Simulation summary

[HSE06] trigonal ordered CrSe₁.₅S₀.₅ (space group P3m1): calculated VBM–CBM gap = 0.38 eV
[r2SCAN+rVV10] CaInPuBr6 (space group P-31c): splitting between the top valence band and the next same-spin band = 0.00 eV, energy spacing ΔE between the α- and β-spin valence-band tops = 0.29 eV